Calculated properties

## Au$_{4}$Ga$_{3}$Sn$_{3}$ (P3m1, no. 156), neutral V$_{Sn}$ (site 3 of 3), calculated in a cell of 40 atoms
r²SCAN+SOC results
density of states within about 0.4 eV of the Fermi energy: 0.338 states/eV per atom

## Ir$_{2}$RhGa$_{6}$ (P-3m1, no. 164)
r²SCAN+SOC results
density of states within about 0.4 eV of the Fermi energy: 0.404 states/eV per atom